{"compound": "BaSrAuAs", "space_group": "F-43m", "system": "(111) surface, ending in half a plane of Au over Ba and, on the other side, ending in half a plane of Au over Sr", "method": "r²SCAN+rVV10", "mean surface energy γ [J/m²]": 0.68, "mean tensile surface stress averaged over in-plane directions [N/m]": 1.1}
{"compound": "orthorhombic ScZrCo2Al (011)", "space_group": "No. 44", "system": "top layer ScCo, then Al and, on the other side, top layer ZrCo, then Al", "method": "r²SCAN", "mean surface energy γ [J/m²]": 1.91, "mean tensile surface stress averaged over in-plane directions [N/m]": 1.2}
{"compound": "tetragonal Sr4Mg3Ag (001)", "space_group": "No. 123", "system": "top layer Sr, then Ag and, on the other side, top layer Mg, then Sr, Mg, Sr and Mg", "method": "r²SCAN", "mean surface energy γ [J/m²]": 0.62, "mean tensile surface stress averaged over in-plane directions [N/m]": 0.6}
{"compound": "hexagonal WFe2 (10-11)", "space_group": "No. 194", "system": "top layer 2 Fe, then Fe and, on the other side, top layer W, then WFe", "method": "r²SCAN", "mean surface energy γ [J/m²]": 3.09, "mean tensile surface stress averaged over in-plane directions [N/m]": 3.0}
{"compound": "tetragonal EuRhSi3 (101)", "space_group": "No. 107", "system": "top layer Si, then Si and Rh and, on the other side, top layer Eu, then Si", "method": "r²SCAN", "mean surface energy γ [J/m²]": 1.35, "mean tensile surface stress averaged over in-plane directions [N/m]": 1.3}
{"compound": "Ba6ZnAl", "space_group": "I4/mmm", "system": "(101) surface, ending in Ba over Zn and, on the other side, ending in Ba over Ba and Al", "method": "r²SCAN", "mean surface energy γ [J/m²]": 0.41, "mean tensile surface stress averaged over in-plane directions [N/m]": 0.4}
{"compound": "hexagonal GaAl2C (10-11)", "space_group": "No. 194", "system": "top layer Ga, then Al and C and, on the other side, top layer Al, then C", "method": "r²SCAN", "mean surface energy γ [J/m²]": 1.22, "mean tensile surface stress averaged over in-plane directions [N/m]": 1.0}
{"compound": "hexagonal UCr6P4 (10-10)", "space_group": "No. 187", "system": "top layer Cr, then 2 Cr and, on the other side, top layer 2 P, then Cr", "method": "r²SCAN", "mean surface energy γ [J/m²]": 1.59, "mean tensile surface stress averaged over in-plane directions [N/m]": -2.0}
{"compound": "tetragonal AuBe12 (100)", "space_group": "No. 139", "system": "top layer Be, then Be and 4 Be and, on the other side, top layer AuBe4, then Be", "method": "r²SCAN", "mean surface energy γ [J/m²]": 1.17, "mean tensile surface stress averaged over in-plane directions [N/m]": 3.9}
{"compound": "hexagonal ScAgGe (11-21)", "space_group": "No. 189", "system": "top layer AgGe, then Sc and, on the other side, top layer 2 Ge, then 2 Sc", "method": "r²SCAN", "mean surface energy γ [J/m²]": 1.25, "mean tensile surface stress averaged over in-plane directions [N/m]": 1.1}
{"compound": "cubic Ir3Ge7 (211)", "space_group": "No. 229", "system": "top layer 4 Ge, then 2 Ge and, on the other side, top layer 2 Ge, then Ir3Ge3", "method": "r²SCAN", "mean surface energy γ [J/m²]": 1.06, "mean tensile surface stress averaged over in-plane directions [N/m]": 0.9}
{"compound": "tetragonal Yb2MgSi2 (110)", "space_group": "No. 127", "system": "top layer 2 Mg, then Yb and, on the other side, top layer Yb, then Si", "method": "r²SCAN", "mean surface energy γ [J/m²]": 1.23, "mean tensile surface stress averaged over in-plane directions [N/m]": 0.4}
{"compound": "Li(O2)4", "space_group": "R-3m", "system": "(02-21) surface, ending in Li over 4 O and, on the other side, ending in 4 O over 4 O", "method": "r²SCAN", "mean surface energy γ [J/m²]": 0.26, "mean tensile surface stress averaged over in-plane directions [N/m]": -0.1}
{"compound": "Ti4GeC3", "space_group": "P63/mmc", "system": "(0001) surface, ending in Ge over Ti and, on the other side, ending in Ti over C", "method": "r²SCAN", "mean surface energy γ [J/m²]": 2.61, "mean tensile surface stress averaged over in-plane directions [N/m]": 1.9}
{"compound": "orthorhombic Pt3Ge2 (100)", "space_group": "No. 62", "system": "top layer 2 Pt, then Ge and, on the other side, top layer Pt, then Ge", "method": "r²SCAN", "mean surface energy γ [J/m²]": 1.36, "mean tensile surface stress averaged over in-plane directions [N/m]": 1.3}
{"compound": "triclinic AgCu3In4Te8 (-211)", "space_group": "No. 1", "system": "top layer 2 Te, then AgCu3In4Te4", "method": "r²SCAN+rVV10", "mean surface energy γ [J/m²]": 0.48, "mean tensile surface stress averaged over in-plane directions [N/m]": 0.4}
{"compound": "monoclinic Cu2HgSnTeS3 (20-1)", "space_group": "No. 8", "system": "top layer Cu2TeS, then HgS2 and, on the other side, top layer Sn, then HgS2", "method": "r²SCAN", "mean surface energy γ [J/m²]": 0.38, "mean tensile surface stress averaged over in-plane directions [N/m]": 1.0}
{"compound": "cubic Al12Si (100)", "space_group": "No. 204", "system": "top layer 4 Al, then 4 Al and, on the other side, top layer Al4Si, then 4 Al", "method": "r²SCAN", "mean surface energy γ [J/m²]": 0.90, "mean tensile surface stress averaged over in-plane directions [N/m]": 1.2}
{"compound": "hexagonal ScMnGe (11-21)", "space_group": "No. 189", "system": "top layer MnGe, then Sc and, on the other side, top layer 2 Ge, then 2 Sc", "method": "r²SCAN", "mean surface energy γ [J/m²]": 1.41, "mean tensile surface stress averaged over in-plane directions [N/m]": 0.8}
{"compound": "orthorhombic AgPdRhO4 (001)", "space_group": "No. 74", "system": "top layer half a layer of Ag, then 2 O", "method": "r²SCAN", "mean surface energy γ [J/m²]": 1.27, "mean tensile surface stress averaged over in-plane directions [N/m]": -0.1}
{"compound": "CuAu-type MgIn (001)", "system": "top layer Mg, then In and, on the other side, top layer In, then Mg", "method": "r²SCAN", "mean surface energy γ [J/m²]": 0.79, "mean tensile surface stress averaged over in-plane directions [N/m]": 1.2}
{"compound": "V7S8", "space_group": "P-1", "system": "(100) surface, ending in 2 S over 4 V, 2 S, 2 S and V and, on the other side, ending in 2 S over 2 V", "method": "r²SCAN", "mean surface energy γ [J/m²]": 1.13, "mean tensile surface stress averaged over in-plane directions [N/m]": 0.3}
{"compound": "cubic Laves phase yttrium dialuminide (111)", "system": "top layer half a layer of Y, then Al and, on the other side, top layer half a layer of Y, then 3 Al", "method": "r²SCAN", "mean surface energy γ [J/m²]": 1.46, "mean tensile surface stress averaged over in-plane directions [N/m]": 1.7}
{"compound": "monoclinic LaMg11Ag (001)", "space_group": "No. 12", "system": "top layer 2 Mg, then 2 Mg and MgAg and, on the other side, top layer LaMg2, then 2 Mg", "method": "r²SCAN", "mean surface energy γ [J/m²]": 0.95, "mean tensile surface stress averaged over in-plane directions [N/m]": 0.6}
{"compound": "cubic VOs (111)", "space_group": "No. 221", "system": "top layer Os, then V and, on the other side, top layer V, then Os", "method": "r²SCAN", "mean surface energy γ [J/m²]": 3.21, "mean tensile surface stress averaged over in-plane directions [N/m]": 2.2}
{"compound": "quadruple perovskite CaCu3Mn4O12 (110)", "space_group": "No. 204", "system": "top layer 2 O, then O", "method": "r²SCAN", "mean surface energy γ [J/m²]": 1.41, "mean tensile surface stress averaged over in-plane directions [N/m]": 1.2}
{"compound": "monoclinic Sn5Se7 (100)", "space_group": "No. 12", "system": "top layer Sn, then Se and Se and, on the other side, top layer Sn, then Se", "method": "r²SCAN+rVV10", "mean surface energy γ [J/m²]": 0.29, "mean tensile surface stress averaged over in-plane directions [N/m]": 0.7}
{"compound": "trigonal BaSi4O9 (10-10)", "space_group": "No. 150", "system": "top layer 2 O, then O and, on the other side, top layer O, then SiO", "method": "r²SCAN", "mean surface energy γ [J/m²]": 1.50, "position of filled surface states above the valence band edge [eV]": 1.17, "E_CBM − E_SS (lowest unoccupied surface state) [eV]": 0.56, "mean tensile surface stress averaged over in-plane directions [N/m]": 0.5}
{"compound": "Ba2YNbO6", "space_group": "Fm-3m", "system": "(100) surface, ending in O over 2 Ba and, on the other side, ending in YNbO4 over O", "method": "r²SCAN", "mean surface energy γ [J/m²]": 1.08, "position of filled surface states above the valence band edge [eV]": 0.64, "E_CBM − E_SS (lowest unoccupied surface state) [eV]": 0.17, "mean tensile surface stress averaged over in-plane directions [N/m]": 1.6}
{"compound": "tetragonal Cr3PtN (101)", "space_group": "No. 115", "system": "top layer 2 Cr, then CrPtN and, on the other side, top layer CrPtN, then 2 Cr", "method": "r²SCAN", "mean surface energy γ [J/m²]": 2.30, "mean tensile surface stress averaged over in-plane directions [N/m]": 1.7}
{"compound": "CaNi4B", "space_group": "P6/mmm", "system": "(10-10) surface, ending in NiB over 4 Ni and, on the other side, ending in Ca2Ni2 over NiB", "method": "r²SCAN", "mean surface energy γ [J/m²]": 1.92, "mean tensile surface stress averaged over in-plane directions [N/m]": 1.3}
{"compound": "trigonal Ba6PdCu (10-11)", "space_group": "No. 163", "system": "top layer Ba, then Ba and Cu and, on the other side, top layer Ba, then Ba, Ba and Pd", "method": "r²SCAN", "mean surface energy γ [J/m²]": 0.41, "mean tensile surface stress averaged over in-plane directions [N/m]": 0.1}